Computed values

BaCu4SbP2 (P4/mmm) | r²SCAN | EFG tensor eigenvalue V_zz for Ba: -4.00 ×10²¹ V/m² | η_Q(Ba): 0.00 | magnitude of C_Q(Ba): 22.8 MHz | frequency of the uppermost Ba NQR line: 11.4 MHz | EFG tensor eigenvalue V_zz for Cu: -4.22 ×10²¹ V/m² | η_Q(Cu): 0.02
WV₄Hf (F-43m, no. 216) | r²SCAN | EFG tensor eigenvalue V_zz for Hf: 0.00 ×10²¹ V/m² | EFG tensor eigenvalue V_zz for V: 3.29 ×10²¹ V/m² | η_Q(V): 0.00 | magnitude of C_Q(V): 4.14 MHz | frequency of the uppermost V NQR line: 0.887 MHz | EFG tensor eigenvalue V_zz for W: 0.00 ×10²¹ V/m²
Fr2PbBr2Cl2 (I4/mmm) | r2SCAN+rVV10 | EFG tensor eigenvalue V_zz for Fr: -2.83 ×10²¹ V/m² | η_Q(Fr): 0.00 | EFG tensor eigenvalue V_zz for Pb: -7.96 ×10²¹ V/m² | η_Q(Pb): 0.00 | EFG tensor eigenvalue V_zz for Br: 9.35 ×10²¹ V/m² | η_Q(Br): 0.00
AlGeTe (R-3m, no. 166) | r2SCAN+rVV10 | EFG tensor eigenvalue V_zz for Al: -3.00 ×10²¹ V/m² | η_Q(Al): 0.00 | magnitude of C_Q(Al): 10.6 MHz | frequency of the uppermost Al NQR line: 3.19 MHz | EFG tensor eigenvalue V_zz for Ge: -6.41 ×10²¹ V/m² | η_Q(Ge): 0.00
PtIrTi₂ (Cmmm, no. 65) | r²SCAN | EFG tensor eigenvalue V_zz for Ti: 1.30 ×10²¹ V/m² | η_Q(Ti): 0.88 | magnitude of C_Q(Ti): 7.76 MHz | frequency of the uppermost Ti NQR line: 1.53 MHz
Ir₅CuS₈ (F-43m, no. 216) | r²SCAN | EFG tensor eigenvalue V_zz for Cu: 0.00 ×10²¹ V/m²
Ga₄Ti₈C₃N (P-3m1, no. 164) | r²SCAN | EFG tensor eigenvalue V_zz for N: -0.17 ×10²¹ V/m² | η_Q(N): 0.00 | magnitude of C_Q(N): 0.085 MHz | frequency of the uppermost N NQR line: 0.064 MHz
Sn₃Pd₄LaSr₂ (P-4m2, no. 115) | r²SCAN | EFG tensor eigenvalue V_zz for Sr: 1.98 ×10²¹ V/m² | η_Q(Sr): 0.03 | magnitude of C_Q(Sr): 14.6 MHz | frequency of the uppermost Sr NQR line: 2.43 MHz | EFG tensor eigenvalue V_zz for La: 22.3 ×10²¹ V/m² | η_Q(La): 0.00
In₇CsS₉ (Pmmn, no. 59) | r2SCAN+rVV10 | EFG tensor eigenvalue V_zz for Cs: 9.21 ×10²¹ V/m² | η_Q(Cs): 0.43 | magnitude of C_Q(Cs): 0.764 MHz | frequency of the uppermost Cs NQR line: 0.161 MHz
InTlCs₂Br₆ (P2₁/c, no. 14) | r2SCAN+rVV10 | EFG tensor eigenvalue V_zz for In: -0.38 ×10²¹ V/m² | η_Q(In): 0.91 | magnitude of C_Q(In): 7.15 MHz | frequency of the uppermost In NQR line: 1.11 MHz
C15H6BrNO3 (P-1) | r2SCAN+rVV10 | EFG tensor eigenvalue V_zz for N: -7.71 ×10²¹ V/m² | η_Q(N): 0.11 | magnitude of C_Q(N): 3.81 MHz | frequency of the uppermost N NQR line: 2.96 MHz | EFG tensor eigenvalue V_zz for Br: 78.1 ×10²¹ V/m² | η_Q(Br): 0.15
Li2ZnMn3O8 (P213) | r2SCAN+U | EFG tensor eigenvalue V_zz for Zn: 2.91 ×10²¹ V/m² | η_Q(Zn): 0.00 | magnitude of C_Q(Zn): 8.60 MHz | frequency of the uppermost Zn NQR line: 2.58 MHz | EFG tensor eigenvalue V_zz for Mn: 1.45 ×10²¹ V/m² | η_Q(Mn): 0.75